{"compound": "(101) face of alpha-cristobalite SiO2 carrying 4.9 hydroxyls per square nanometre as single silanols", "system": "C atom (in C7H12HfN; bonded to H, 2 C and Hf; one of 5 alike) of the adsorbed product of the step O-Hf(C5H5)(NMe2)2* + H2 → O-HfH(C5H5)(NMe2)* + HNMe2 (earlier: HfCp(NMe2)3 binds at O-H and loses NMe2 as HNMe2), at a coverage of 0.61/nm²", "method": "PBEsol ΔSCF on r2SCAN+rVV10 geometries", "remark": "not checked against measurements; the product may have lower forms", "shift in carbon 1s binding energy from that of carbon bonded to H, 2 C and Hf in gaseous cyclopentadienyltris(dimethylamido)hafnium [eV]": 0.35}
{"compound": "1 ML H(fcc)/Ru(0001)", "system": "C atom (in C8H21HfO4; bonded to 3 H and C; C-C 1.51 Å) of reacted Hf(OEt)4 (turned into C8H21HfO4 (with H from the slab, on Ru)), at a coverage of 0.63/nm²", "method": "RPBE ΔSCF on r2SCAN+rVV10 geometries", "remark": "not checked against measurements; other products may be lower; the hole is probably overscreened in this small cell", "core-level C 1s binding-energy shift (relative to C bonded to 3 H and C in gaseous Hf(OEt)4, after adding the adsorbate-free surface's work function) [eV]": -0.01}
{"compound": "SiO2/4H-SiC structure with polar interfaces", "system": "C atom (bonded to 1 C at 1.58 Å and 3 Si at 1.91 to 1.95 Å; 1.7 Å from the defect's centre; 3.2 Å into the 4H-SiC from the interface at the C face (000-1) of 4H-SiC) at a Si vacancy (charge +1; spin moment 1 μB; 3.8 Å into the 4H-SiC from the interface at the C face (000-1) of 4H-SiC) in a stack", "method": "r2SCAN ΔSCF on HSE06 geometries", "remark": "atoms' shifts narrowly missed their lab check; one small model of the interface; the mean of any spin-split line; atoms move off their sites", "C 1s CLS vs. the mean BE inside defect-free 4H-SiC [eV]": 1.21}
{"compound": "bare β-Ga2O3(010)", "system": "C atom (bonded to 3 F and C; C-F 1.33 to 1.35 Å, C-C 1.55 Å) of intact adsorbed hexafluoroacetylacetone (enol), coverage 0.73 per nm²", "method": "PBEsol ΔSCF on r2SCAN+rVV10 geometries", "remark": "not checked against measurements; the surface is metastable, as it has a lower form; at best metastable, as a reacted form is lower; a bond of the surface opens", "C 1s core-level shift (CLS) referenced to C in gas-phase hfacH bound to 3 F and C with bond lengths to heavy atoms of 1.32, 1.34, 1.35 and 1.54 Å [eV]": -0.97}
{"compound": "bare α-Al2O3(0001)", "system": "C atom (in C5H7O2; bonded to O and 2 C; one of 2 alike) of reacted acetylacetone (enol) (split into C5H7O2 (on Al) and H (on O)), coverage 0.73 per nm²", "method": "HSE06 ΔSCF on r2SCAN+rVV10 geometries", "remark": "not checked against measurements; other products may be lower; less sure, as electrons probably drifted into a level that the hole pulls down", "C 1s XPS chemical shift vs. C bonded to O and 2 C in gaseous acetylacetone, C–O 1.25 Å, C–C 1.43–1.50 Å [eV]": -0.28}
{"compound": "Ir(111), with a quarter layer of O in fcc hollows (2×2)", "system": "C atom (bonded to 3 H and N; C-N 1.45 Å) of intact adsorbed AlH3(NMe3), coverage 0.98 per nm²", "method": "r2SCAN ΔSCF on r2SCAN+rVV10 geometries", "remark": "not checked against measurements; at best metastable, as a reacted form is lower", "core-level C 1s binding-energy shift (relative to C bonded to 3 H and N in gaseous AlH3(NMe3), after adding the adsorbate-free surface's work function) [eV]": -2.10, "initial-state part of the C 1s shift (relative to C bonded to 3 H and N in gaseous AlH3(NMe3), after adding the adsorbate-free surface's work function) [eV]": 0.62, "final-state (screening) part of the C 1s shift (relative to C bonded to 3 H and N in gaseous AlH3(NMe3), after adding the adsorbate-free surface's work function) [eV]": -2.72}
{"compound": "bare β-Si3N4 (10-10) surface", "system": "C atom (bonded to H and 2 C; one of 5 alike) of intact adsorbed aniline, at a coverage of 0.76/nm²", "method": "HSE06 ΔSCF on r2SCAN+rVV10 geometries", "remark": "not checked against measurements; at best metastable, as a reacted form is lower; a bond of the surface opens; less sure, as electrons probably drifted into a level that the hole pulls down", "core-level C 1s binding-energy shift relative to C bonded to H and 2 C in gaseous aniline, a mean over 5 such atoms [eV]": 1.62}
{"compound": "clean Cu(111)", "system": "C atom (in CO; bonded to O, and to 3 Cu of the surface) of the adsorbed product of the step Ni(CO)4 → Ni(CO)3* + CO*, at a coverage of 1.14/nm²", "method": "PBEsol ΔSCF on r2SCAN+rVV10 geometries", "remark": "not checked against measurements; the product may have lower forms", "C 1s CLS with the bare substrate's work function added, vs. gaseous Ni(CO)4 (C site bonded to O and Ni) [eV]": -3.34}
{"compound": "Mo(110) with half a monolayer of O adsorbed at three-fold hollows in a (2×1) pattern", "system": "C atom (bonded to 3 H and C; one of 3 alike) of intact adsorbed tBuCOOH, at a coverage of 0.89/nm²", "method": "PBEsol ΔSCF on r2SCAN+rVV10 geometries", "remark": "not checked against measurements; the hole is probably overscreened in this small cell; a charge-transfer final state, so the main line may lie higher", "core-level C 1s binding-energy shift (relative to C bonded to 3 H and C in gaseous tBuCOOH, a mean over 3 such atoms, after adding the adsorbate-free surface's work function) [eV]": 0.06}
{"compound": "clean Co(0001)", "system": "C atom (in CH3; bonded to 3 H, and to 3 Co of the surface) of the adsorbed product of the step NMe2* → NMe* + CH3* (earlier: NMe2 is adsorbed alone), at a coverage of 1.19/nm²", "method": "PBEsol ΔSCF on r2SCAN+rVV10 geometries", "remark": "not checked against measurements; the product may have lower forms", "core-level C 1s binding-energy shift (relative to C bonded to 3 H and N in gaseous HNMe2, after adding the adsorbate-free surface's work function) [eV]": -2.34}
{"compound": "bare (111) face of Cu2O", "system": "C atom (in CH3; bonded to 3 H, and to O of the surface) of reacted AlMe2Cl (split into CH3AlCl (on Cu and O) and CH3O (with O from the slab, with no bond to the surface)), at a coverage of 0.81/nm²", "method": "r2SCAN ΔSCF on r2SCAN+rVV10 geometries", "remark": "not checked against measurements; another termination may be more stable; the surface is metastable, as it has a lower form; other products may be lower; less sure, as electrons probably drifted into a level that the hole pulls down", "ΔEB(C 1s) relative to gaseous Me2AlCl (reference C bound to 3 H and Al) [eV]": 1.78, "final-state (screening) contribution to the C 1s core-level shift relative to C bonded to 3 H and Al in gaseous AlMe2Cl [eV]": -1.11}
{"compound": "hydroxylated monoclinic HfO2(-111), with 2.3 terminal OH and 2.3 bridging OH per nm²", "system": "C atom (in C12H14Hf; bonded to 3 H and C; 2.4 Å above the adsorbate-free surface's top heavy atom) of the adsorbed product of the step O-H* + O-Hf(MeCp)2(OMe)* → (O)2Hf(MeCp)2* + MeOH (earlier: Hf(MeCp)2Me(OMe) binds at O-H and loses Me as CH4), coverage 0.76 per nm²", "method": "PBEsol ΔSCF on r2SCAN+rVV10 geometries", "remark": "not checked against measurements; the product may have lower forms", "core-level C 1s binding-energy shift (relative to C bonded to 3 H and C in gaseous Hf(MeCp)2Me(OMe)) [eV]": -0.40}